Simulation summary

| crystal | case | theory | remark | log base 10 of the per-second reaction rate constant of the adsorbed species at 25 °C | log base 10 of the per-second reaction rate constant of the adsorbed species at 250 °C | log base 10 of the per-second reaction rate constant of the adsorbed species at 600 °C |
|---|---|---|---|---|---|---|
| non-crystalline SiO2 with free OH at an areal density of 1.4 nm⁻² | etch step (*O)Si(OH)3 + H2O(g) + H2O(g) → *OH + H2O(g) + Si(OH)4(g) (H2O breaking the last Si-O back bond, with a second H2O as the proton's relay; once the site has reacted with 2 H2O), at the Si atom initially coordinated to four O atoms at 1.62, 1.62, 1.63 and 1.64 Å, breaking the 1.64 Å bond, 1.45 nm² supercell | transition-state theory on HSE06-D3(BJ)//r2SCAN+rVV10 with a ωB97M-V cluster correction | r2SCAN+rVV10 missed its lab check on barriers; a higher saddle may lie on the way; one patch of a glass that a learned potential made; one site of one small amorphous model; the products lie above the transition state; the surface is metastable, as it has a lower form | -7.7 | 0.6 | 5.0 |